Simulation summary

Compound	Space group	System	Method	Result	lab value
orthorhombic Cu2AgPt	Pmm2, orthorhombic	-	EAM (force field)	lowest zone-center optical phonon frequency (negative if imaginary) 52.71 cm⁻¹	-
InPd6Te	P4/mmm	+2% uniaxial strain along [110], other dimensions held	HSE06	calculated E_gap 0.0 eV	-
tetragonal CoGe2	I4/mcm, tetragonal	-	PET-OMat-S (machine-learned potential)	elastic stiffness constant C44 41.94 GPa; isotropic Poisson ratio (VRH) 0.276; isotropic aggregate V_P 5.195 km/s; polycrystalline transverse sound velocity 2.889 km/s; elastic Debye temperature θ_D 395.5 K	-
tetragonal NbOF2	P4/mmm, tetragonal	-	MS0	volume per atom 16 Å³ per atom	-
rhombohedral As2S2Se	R3m, rhombohedral	-	HSE06+D3	calculated E_gap 1.2 eV	As2S2Se (amorphous): optical gap 1.79 eV (298 K, glass; edge at 15% transmission, 0.178 cm thick (absorption about 8 cm-1), optical transmission)
Be2Ge2P3Bi	C2	-	LDA	volume per atom 19 Å³ per atom	-
tetragonal ordered Zr0.5Ti0.5PdSi	P-4m2, tetragonal	P-4m2 chemical order, 100% hetero-pairs	r2SCAN	calculated E_gap 0.9 eV	-
tetragonal Al3Rh4Mg	I4/mmm, tetragonal	-	PET-MAD-S 1.6 (machine-learned potential)	volume per atom 14 Å³ per atom	-
Pb4Mg2Se5Te	P-3m1	-	HSE06	calculated E_g^dir 0.894 eV; hole effective mass (harmonic mean over directions) 0.166 m0	-
triclinic C6H14Fe2N4O4Se2	P-1, triclinic	-	r2SCAN+D3(BJ)	hole effective mass (harmonic mean over directions) 2.345 m0	-
tetragonal ordered Hf0.5Ti0.5Rh3	P4/mmm, tetragonal	-	r2SCAN	volume per atom 14 Å³ per atom	-
Cs2AgCuBr6	I4/mmm	-	vdW-DF-cx	volume per atom 30 Å³ per atom	-